{"formula": "the fourth transition state in the aqueous oxidation of the Si-H bond of SiH(NH2)2-H (a cluster model of hydrogen-rich nitride or polysilazane) by HO2⁻", "case": "3 further explicit waters, etchant at 1 mol/L, multistep oxidation; at this point: H-O forms, Si-H breaks, O-O breaks and H transfer", "xc": "B3LYP-D4/C-PCM", "r(Si–H_leaving) [Å]": 1.626, "imag. freq. (abs. value) [cm^-1]": 717}